Computed values

[PBEsol on HSE06 geometries] HfO2 in Pca21, orthorhombic, missing Hf atom (VHf), charge -1, spin 1/2, about C1 symmetry, nucleus: Hf with 7 O at 2.06 to 2.39 Å, 3.23 Å from the atom with the most spin (remark: the state is in doubt; the electron may be partly the host's own): net spin on the atom (in its Voronoi cell) = -0.003 electrons
[optB88-vdW//rev-vdW-DF2] the reaction Mo(C6H6)* + O* → Mo* + cyclo[CH(O)CHCHCHCHCH]* on Mo(111) (remark: the same calculation in rev-vdW-DF2 missed its lab check; the saddle is only one stage's, and another may be higher; DFT didn't follow the whole path): activation barrier from the separately adsorbed reactants = 1.93 eV
[r²SCAN ΔSCF on r²SCAN+rVV10 geometries] InGaZnO4 (amorphous, 6.9 surface OH per nm²), surface Ga atom (bonded to 5 O; 1.8 Å below the surface's top heavy atom) (remark: its lab check passed, but had no case like this; one small patch, and a learned potential made the glass; the surface is metastable, as it has a lower form; its calibration, in a metal, may not carry over): core-level Ga 2p3/2 binding energy (from the vacuum level, calibrated to one measured line) = 1122.26 eV
[DFT (PBEsol)] interstitial H at the Σ5 (310)[001] symmetric tilt grain boundary in fluorite CoSi2, GB solute coverage = 1.12 atoms nm⁻² (remark: not checked against measurements; a lower structure may exist): segregation energy from the same sort of site in bulk CoSi2 (negative if bound) (most stable site) = -0.76 eV
[HSE06 ΔSCF on r²SCAN+rVV10 geometries] α-cristobalite SiO2(101) with 4.9 single silanols per nm², C atom (in C8H19MoN2; bonded to 3 H and C; one of 6 alike) of the adsorbed product of the step O-Mo(NtBu)2(NMe2)* → O-MoH(NtBu)2* + MeN=CH2 (earlier: Mo(NtBu)2(NMe2)2 binds at O-H and loses NMe2 as HNMe2), coverage 0.61 per nm² (remark: its lab check passed, but had no case like this; the product may have lower forms): core-level C 1s binding energy (from the vacuum level of the adsorbate-free surface, calibrated to one measured line) = 290.03 eV
[r²SCAN with semicore states] amorphous oxide with a metal composition of In:Ga:Zn = 3:1:2, O atom (bonded to 1 In, 1 Ga and 2 Zn at 1.91 to 2.14 Å), pristine structure from quench run 6 (remark: such values missed their lab check; a learned potential made the glass): quadrupole coupling C_Q of ¹⁷O = 3.15 MHz
[CCSD(T)//PBE0-D3(BJ)] gas-phase reaction Si(OEt)4 + NH3 → Si(NH2)(OEt)3 + EtOH (remark: not checked against measurements; the barrier from the reactants' complex may be much higher): activation enthalpy at 298 K (one step, from separated reactants) = 123.5 kJ/mol
[ωB97M-V//ωB97X-D3(BJ)] gas-phase dissociation ZnMe(tBu)⁻ → ZnMe⁻ + tBu (remark: not checked against measurements; more diffuse functions might bind the anion more; the ion is at best metastable): dissociation energy at 0 K = 1.33 eV
[transition-state theory on HSE06-D3(BJ)//r²SCAN+rVV10] a-Al2O3 with an OH site density of 7.2 sites/nm², reaction MoCl5 → MoCl4* + Cl* at a full inhibitor layer of iodoethane (bound by EtI + H* → C2H5* + HI; 4.5 per nm²), less one molecule per cell,, lateral cell area 1.11 nm², under 10 Pa of gas (remark: not checked against measurements; a higher saddle may lie on the way; an unconfirmed saddle; one patch of a glass that a learned potential made; the slab has a lower form; with estimated vibrations): Arrhenius activation energy of the reaction from the adsorbed state (400 °C) = 0.40 eV, log10 of the rate constant of the reaction from the adsorbed state in s⁻¹ (400 °C) = 9.1, log10 of the forward rate per site in s⁻¹, ignoring the reverse reaction (400 °C) = 1.8
[r²SCAN+rVV10] Cr_W–H_ad complex in free-standing monolayer 2H-WS2 (remark: not checked against measurements): formation energy when neutral (from bcc Cr, H2 gas and bcc W) = 1.71 eV
[HSE06-D3(BJ)//r²SCAN+rVV10] amorphous Si3N4 with 4.3 NH2 and 4.3 NH per nm², reaction CHO2* + H* → H2 + CO2* at a full inhibitor layer of HCOOH (bound by HCOOH + NH2* → CHO2* + NH3; 4.3 per nm²), 1.16 nm² cell (remark: r2SCAN+rVV10 missed its lab check on layers' densities and losses; its edge-sharing tetrahedra may be unusually reactive; one patch of a glass that a learned potential made; the gaseous product is hardly bound there; the slab has a lower form): reaction energy (to the adsorbed products) = 3.29 eV
[RPBE//r²SCAN+rVV10] Si(100)-(2×1) surface with every dimer terminated by one H per atom, loaded with 2.5 HF/nm², 1.18 nm² slab cell (remark: a rebuilt layer, which a real surface needn't reach; r2SCAN+rVV10 missed its lab check on level shifts): shift of the vacuum level from the unmodified surface (against the potential deep in the slab) = 0.30 eV